## monoclinic HfO₂ in P2₁/c, substitutional N on the O site, charge 0, spin 1/2, on the O site with 3 Hf at a mean 2.08 Å, about C1 symmetry, nucleus: O with 4 Hf at 2.14 to 2.26 Å, 2.95 Å from the atom with the most spin
HSE06 results
remark: this charge is never the stable one
¹⁷O HFC principal value Aii (lowest in magnitude): -2.70 MHz
¹⁷O principal hyperfine coupling constant (middle by magnitude): -2.75 MHz
¹⁷O HFC principal value Aii (greatest in magnitude): -10.3 MHz
core spin-polarisation contribution to A_iso(¹⁷O): 1.82 MHz

## α-quartz SiO2 in P3221, C on Si's site next to interstitial Cu, charge +2, spin 1/2, about C1 symmetry, nucleus: O with 2 Si at 1.62 to 1.64 Å, 2.49 Å from the atom with the most spin
HSE06 results
¹⁷O HFC principal value Aii (lowest in magnitude): -4.73 MHz
¹⁷O principal hyperfine coupling constant (middle by magnitude): -4.81 MHz
¹⁷O HFC principal value Aii (greatest in magnitude): -10.2 MHz
core spin-polarisation contribution to A_iso(¹⁷O): 1.00 MHz

## sapphire (Al₂O₃), substitutional Mg on the Al site, charge +1, spin 1, about C1 symmetry, nucleus: O with 3 Al at 1.84 to 1.92 Å and 1 Mg at 1.96 Å, 4.25 Å from the atom with the most spin
HSE06 results
¹⁷O HFC principal value Aii (lowest in magnitude): 2.12 MHz
¹⁷O principal hyperfine coupling constant (middle by magnitude): 2.22 MHz
¹⁷O HFC principal value Aii (greatest in magnitude): -20.4 MHz
core spin-polarisation contribution to A_iso(¹⁷O): 6.12 MHz